First-principles data

1. rhombohedral cesium gold arsenide (Cs₅AuAs₂) (space group R3̄m), cadmium substituting for gold (CdAu), 1 of 4 replaced: PET-OMat-S (machine-learned potential) substitutional energy 0.92 eV
2. tetragonal Ca-Pd-Bi compound Ca₂Pd₉Bi (space group P4/mmm), platinum substituting for palladium (PtPd) (site 1 of 4), 1 of 18 replaced: DFT-LDA (remark: doubtful: it includes the strain energy of another functional's geometry) substitutional energy 0.24 eV
3. cubic GaAs, indium substituting for gallium (InGa), 1 of 27 replaced: GAM substitutional energy 0.53 eV
4. tetragonal LaCu₂BiO₂Se₂ (space group P4mm), antimony substituting for bismuth (SbBi), 1 of 4 replaced: r2SCAN meta-GGA substitutional energy 0.26 eV